In4Sn (C2/m); r2SCAN meta-GGA; interband imaginary permittivity ε″ at 3 eV: 5.0; interband imaginary permittivity ε″ at 5 eV: 1.0
monoclinic SnZnSi2O6 (C2/c, No. 15); r2SCAN meta-GGA; effective mass of electrons: 1.50 m_e
monoclinic NiMg2Br6 (C2/m, No. 12); r2SCAN+U+rVV10; average Bader volume per Mg atom: 5.8 Å³; average Bader volume per Ni atom: 11.3 Å³; average Bader volume per Br atom: 34.5 Å³
CaRhAl11 (C2/m); r2SCAN meta-GGA; average Ca Bader charge: 1.33 e; average Rh Bader charge: -3.79 e; average Al Bader charge: 0.22 e
hexagonal V3Ca5O13 (P63/m, No. 176); r2SCAN meta-GGA; electric field gradient Vzz at V: -2.56 ×10²¹ V/m²; EFG asymmetry (V): 0.65; unsigned quadrupole coupling constant (QCC) of V: 3.22 MHz; highest V NQR frequency: 0.659 MHz
monoclinic SnK3Te3 (P21/c, No. 14); r2SCAN with spin–orbit coupling; spin-orbit-induced spin splitting in the valence band: 0.00 meV; VB spin-splitting coefficient α: 0.00 eV Å; conduction-band spin splitting: 0.00 meV; CB spin-splitting coefficient α: 0.00 eV Å
orthorhombic Mg3Ca (Cmcm, No. 63); r2SCAN meta-GGA; worst-axis resistivity scaling figure of merit ρ0 × λ: 16.6 ×10⁻¹⁶ Ω m²
HfTiAl (P63/mmc); r2SCAN meta-GGA; electric field gradient Vzz at Hf: -1.91 ×10²¹ V/m²; EFG asymmetry (Hf): 0.00; unsigned quadrupole coupling constant (QCC) of Hf: 155 MHz; highest Hf NQR frequency: 33.3 MHz; electric field gradient Vzz at Ti: 4.17 ×10²¹ V/m²; EFG asymmetry (Ti): 0.00